DFT results

crystal  space group  case  method  remark  result
PbH3Br  Cmc21  at 2.5 GPa  r2SCAN+D3(BJ)  -  volume 17 Å³ per atom
bismuth niobium oxide (Bi3NbO7)  #20  biaxial ε_∥ = +0.8%, (010) plane  DFT (PBEsol)  -  energy relative to the unstrained cell 1.063 meV/atom; mean in-plane stress, positive in tension 1.667 GPa
AgBaPSe4  #82  -  hybrid DFT (HSE06)  -  reflectance at 589 nm 16.46 %; refractive index at 589 nm 2.366; extinction coefficient at 589 nm 0.000; refractive index at 193 nm 1.969; extinction coefficient at 193 nm 1.270
Co3Pt intermetallic  #139  ε_[001] = -1.5%, uniaxial  DFT (PBEsol)  -  energy relative to the unstrained cell 1.591 meV/atom; uniaxial stress, positive in tension -2.842 GPa
KCu4Bi3 intermetallic  #123  -  hybrid DFT (HSE06)  doubtful: it includes the strain energy of another functional's geometry  formation energy 0.0 eV per atom
Ni2PdCuSn4  P-3m1  -  DFT (r2SCAN)  -  formation energy -0.2 eV per atom
Ti2W7 intermetallic  #164  -  PET-OMat-S (machine-learned potential)  -  shear modulus (Hill average) 76.54 GPa; Young's modulus (Hill average) 208.1 GPa; elastic constant C11 345.7 GPa; elastic constant C12 196.0 GPa; elastic constant C13 197.5 GPa; elastic constant C33 353.0 GPa
ScB3N4  #38  ordered Ima2 structure  B3PW91  doubtful: a label or description may not fit the structure that was computed  computed band gap 2.1 eV
Co5Ni4  I4/mmm  -  EAM (force field)  -  bulk modulus 187 GPa
L21 InNi2U  -  biaxial ε_∥ = +3.6%, (001) plane  DFT (r2SCAN)  -  density 11.29 g/cm³; mean distance to the nearest neighbour 2.824 Å; shortest distance from Ni to its first shell of neighbours 2.824 Å; longest distance from Ni to its first shell of neighbours 2.824 Å; strain normal to the (001) plane -2.698 %
TaCo4Au intermetallic  #216  FM spin arrangement  DFT (PBEsol)  -  formation energy -0.1 eV per atom
PdZn7 intermetallic  #225  -  TPSS  -  density of states within about 0.2 eV of the Fermi level 0.244 states/eV per atom
aluminum selenide (AlSe2)  #194  -  OFR2  doubtful  density of states within about 0.2 eV of the Fermi level 0.359 states/eV per atom
titanium cobalt nickel silicide (Ti4CoNi3Si4)  #6  ε_[010] = -1.5%, uniaxial  DFT (r2SCAN)  -  longest distance from Ti to its first shell of neighbours 2.915 Å; mean transverse strain 0.473 %
AlNb2C MAX phase  #194  strained +2.4% in shear between [1-100] and [11-20]  DFT (PBEsol)  -  density of states within about 0.2 eV of the Fermi level 0.396 states/eV per atom; energy relative to the unstrained cell 2.935 meV/atom; shear stress 2.728 GPa
orthorhombic SiSe2  Ibam  +3% biaxial strain in the (001) plane, other dimensions held  r2SCAN+D3(BJ)  -  computed smallest direct gap 2.390 eV